Simulation summary

Calculations on tetragonal GaRhSr (P4/nmm) with DFT-r2SCAN yield an ε_2 at 3 eV excluding the intraband (Drude) term of 9.4 and an ε_2 at 5 eV excluding the intraband (Drude) term of 4.6.
Calculations on CsCo2As2 (I4/mmm) with DFT-r2SCAN yield an ε_2 at 0.5 eV excluding the intraband (Drude) term of 9.8, an ε_2 at 0.75 eV excluding the intraband (Drude) term of 9.2, an ε_2 at 1 eV excluding the intraband (Drude) term of 8.5, an ε_2 at 1.25 eV excluding the intraband (Drude) term of 8.1, an ε_2 at 1.5 eV excluding the intraband (Drude) term of 14 and an ε_2 at 2 eV excluding the intraband (Drude) term of 13.
Calculations on tetragonal Bi4PtPd (P4/mmm) with r2SCAN+rVV10 yield an ε_2 at 3 eV excluding the intraband (Drude) term of 12 and an ε_2 at 5 eV excluding the intraband (Drude) term of 8.8.
Calculations on monoclinic NiCrB (C2/m) with DFT-r2SCAN yield an average Cr Bader charge of 0.93 e, an average Ni Bader charge of -0.28 e and an average B Bader charge of -0.66 e.
With r2SCAN+U, we obtain for trigonal TaCr2O6 (P-31m) a main component V_zz of the EFG tensor at Cr of 1.61 ×10²¹ V/m², an asymmetry parameter of the electric field gradient at Cr of 0.00, an absolute value of eQV_zz/h at the chromium nucleus of 5.85 MHz, a position of the highest-frequency peak in the chromium NQR spectrum of 2.93 MHz, a main component V_zz of the EFG tensor at Ta of -5.91 ×10²¹ V/m² and an asymmetry parameter of the electric field gradient at Ta of 0.00.
With DFT-r2SCAN, we obtain for tetragonal CdHg4F12 (I4/mmm) a 400–700 nm absorption cross section per volume of a sphere in water in the small-particle limit of 9.7 μm²/μm³ and a 700–1350 nm absorption cross section per volume of a sphere in water in the small-particle limit of 26 μm²/μm³.
With r2SCAN+U, we obtain for triclinic Fe6O5F7 (P1) a net spin moment of 0.1 μB/atom.
Calculations on hexagonal Ta3SnS8 (P63mc) with DFT-r2SCAN yield a density of states at the Fermi energy of 0.35 per eV per atom.
With DFT-r2SCAN, we obtain for tetragonal Ag5MgY2 (I4/mmm) an Y 4d partial density of states at the Fermi level per eV per Y atom of 0.92 and an Ag 4d partial density of states at the Fermi level per eV per Ag atom of 0.042.
With DFT-r2SCAN, we obtain for orthorhombic Cd3SrO4 (Cmmm) an energy separation between the two highest valence bands of 0.07 eV.
With DFT-r2SCAN, we obtain for orthorhombic Ir3RuSi2 (Pmc21) a Fermi-level DOS including spin-orbit effects of 0.40 per eV per atom and a cohesive energy with SOC of 6.24 eV atom⁻¹.
Calculations on LaV2Fe9 (R-3m) with DFT-r2SCAN yield a net spin moment of 1.3 μB/atom.
Calculations on hexagonal Zn3Zr4 (P6/mmm) with DFT-r2SCAN yield a V/N of 19 Å3/atom.
Calculations on monoclinic Al11IrY (C2/m) with DFT-r2SCAN (remark: metallic, and in good metals electrons carry most of the heat) yield a K/G of 2.37, a longitudinal sound velocity of 6.03 km s⁻¹, a speed of sound (transverse waves) of 3.13 km s⁻¹, an average speed of sound of 3.51 km s⁻¹, a Θ_D of 409 K and a κ_min of 1.0 W/(m K).
With DFT-r2SCAN, we obtain for cubic Cr4FeCuSe4S4 (F-43m) a mean Bader atomic volume of copper of 14.9 Å^3, a mean Bader atomic volume of iron of 13.3 Å^3, a mean Bader atomic volume of chromium of 10.0 Å^3, a mean Bader atomic volume of selenium of 26.0 Å^3 and a mean Bader atomic volume of sulfur of 23.2 Å^3.
With DFT-r2SCAN, we obtain for ZrRhSn (P-62m) a CIE L* of 78, an a* of -1, a yellowness (b*) of 1 and a C* of 1.
With DFT-r2SCAN, we obtain for orthorhombic Ru6V5Sc (Cmmm) a ρ × λ (worst axis) of 16.8 ×10⁻¹⁶ Ω m² and a transport spin polarization of -24 %.
Calculations on Ca3Ni8Cu (R-3m) with DFT-r2SCAN yield a bulk modulus B of 110 GPa.
With r2SCAN+rVV10, we obtain for triclinic C5H9N2NaO6 (P-1) a hole effective mass along [010] of 2.6 m_e and a hole effective mass at 10° from the normal to the ab plane of 42 m_e.
Calculations on rhombohedral Ga2Co15Nd2 (R-3m) with DFT-r2SCAN (remark: metallic, and in good metals electrons carry most of the heat) yield a K/G of 2.88, a longitudinal sound velocity of 5.07 km s⁻¹, a speed of sound (transverse waves) of 2.47 km s⁻¹, an average speed of sound of 2.77 km s⁻¹, a Θ_D of 349 K and a κ_min of 1.0 W/(m K).
Calculations on Nb2V3Si (P63/mmc) with DFT-r2SCAN yield a 400–700 nm absorption cross section per volume of a sphere in water in the small-particle limit of 11 μm²/μm³ and a 700–1350 nm absorption cross section per volume of a sphere in water in the small-particle limit of 3.7 μm²/μm³.
Calculations on tetragonal CaSr2BN3 (P4/mmm) with GW (G₀W₀@r2SCAN) yield a theoretical direct gap E_g^dir of 2.03 eV, a QP renormalization factor Z_VBM of 0.74, a Z(CBM) of 0.81, a theoretical E_g (with SOC) of 2.01 eV and a theoretical minimum direct band gap with spin-orbit coupling of 2.02 eV.
Calculations on orthorhombic Nb3LiCl8 (Cmce) with DFT-r2SCAN yield an effective mass of holes in the a direction of 1.2 m_e, a hole effective mass along the c axis of 1.9 m_e and a hole effective mass along [010] of 2.4 m_e.
With DFT-r2SCAN, we obtain for monoclinic Al2Au4Ag3 (C2/m) an Ag 4d orbital occupancy per atom of 9.8, a silver 4d band centre (filled states only, Fermi level at zero) of -4.97 eV, an Au 5d orbital occupancy per atom of 9.7, a gold 5d band centre (filled states only, Fermi level at zero) of -5.00 eV, an Al 3p orbital occupancy per atom of 2.6 and an aluminum 3p band centre (filled states only, Fermi level at zero) of -4.03 eV.
With DFT-r2SCAN, we obtain for trigonal Fe7Se8 (P3121) an electron mass m* in the basal (ab) plane of 1.5 m_e and an electron effective mass along [001] of 13 m_e.
With DFT-r2SCAN, we obtain for rhombohedral SmPm3Na4S8 (R-3m) a Sm–S nearest-neighbor distance of 2.81 Å, a Pm–S nearest-neighbor distance of 2.82 Å and a Na–S nearest-neighbor distance of 2.94 Å.
With r2SCAN+U, we obtain for La4CoMn3O12 (P-1) an average La Bader charge of 2.16 e, an average Co Bader charge of 1.42 e, an average Mn Bader charge of 1.86 e and an average O Bader charge of -1.30 e.
With DFT-r2SCAN, we obtain for tetragonal IrRhFeV (I-4m2) a V 3d orbital occupancy per atom of 3.8, a vanadium 3d band centre (filled states only, Fermi level at zero) of -2.22 eV, a Fe 3d orbital occupancy per atom of 6.5, an iron 3d band centre (filled states only, Fermi level at zero) of -3.38 eV, a Rh 4d orbital occupancy per atom of 8.3 and a rhodium 4d band centre (filled states only, Fermi level at zero) of -3.08 eV.
With r2SCAN shifted to the HSE06 gap, we obtain for KVO2(SO4) (P212121) a n_a(589 nm) of 1.91, a RI at 589 nm (along b) of 1.92 and a n (E ∥ c, λ = 589 nm) of 1.82.
Calculations on monoclinic IrLaCa2O6 (P21/c) with DFT-r2SCAN yield an elastic stiffness constant C44 of 42.9 GPa, an elastic stiffness constant C55 of 43.8 GPa, an elastic stiffness constant C66 of 62.9 GPa, an elastic stiffness constant C15 of 0.7 GPa, an elastic stiffness constant C25 of 17.2 GPa and an elastic stiffness constant C35 of -9.1 GPa.
Calculations on cubic PtPdHfSc (F-43m) with DFT-r2SCAN yield a Sc 3d orbital occupancy per atom of 1.8, a scandium 3d band centre (filled states only, Fermi level at zero) of -2.88 eV, a Hf 5d orbital occupancy per atom of 2.9, a hafnium 5d band centre (filled states only, Fermi level at zero) of -3.07 eV, a Pd 4d orbital occupancy per atom of 9.2 and a palladium 4d band centre (filled states only, Fermi level at zero) of -3.84 eV.
Calculations on GdYO2S (P3m1) with DFT-r2SCAN yield a maximum integrated spin magnetization within an atomic sphere of 6.85 μ_B.